| Formula | Symmetry | System | Theory | Remark | Result |
|---|---|---|---|---|---|
| HfTi5Ga6 | Immm, orthorhombic | - | HSE | - | density of states within about 0.4 eV of the Fermi level 0.476 states/eV per atom |
| Hf5Mn4Ga (110) | P4/mmm, tetragonal | film thickness 4.5 Å | GGA-PBEsol | - | density of states within about 0.2 eV of the Fermi level 1.110 states/eV per atom; spin polarisation near the Fermi level -32.50 %; largest spin moment on one atom 2.238 μB |
| InSb3S2Te4 | P1, triclinic | - | rVV10 | - | formation energy -0.20 eV/atom |
| Sc3SiTe2 (010) | C2/m, monoclinic | film thickness 18.0 Å | DFT-LDA | doubtful: it includes the strain energy of another functional's geometry | surface energy 1.57 J/m2 |